Computed values

At the binary-encounter-Bethe (BEB) theory on G0W0 levels//ωB97X-D3(BJ) level, gaseous Hf(SH)2 (name: bis(sulfanyl)hafnium) (remark: not checked against measurements) shows a total EI cross section (50 eV) of 14.4 Å², a total EI cross section (70 eV) of 14.2 Å², a total EI cross section (100 eV) of 13.1 Å², a total EI cross section (200 eV) of 9.69 Å², a total EI cross section (500 eV) of 5.40 Å² and a total EI cross section (1000 eV) of 3.20 Å².
At the r2SCAN molecular dynamics level, one impact of a neutral 25 eV H atom on single-layer WSe2 (θ = 0°, impact parameters 0.51 Å to the topmost Se and 1.48 Å to W 1.7 Å below the top, T = 0 K, depth z positive into the slab from the highest host atom, z < 0 above it) (remark: the pseudopotentials make the closest collision's repulsion too low; one trajectory, not a mean) shows a change in potential energy ΔU at t = 15.5 fs of 0.16 eV and a change in potential energy ΔU at t = 56 fs of 0.96 eV.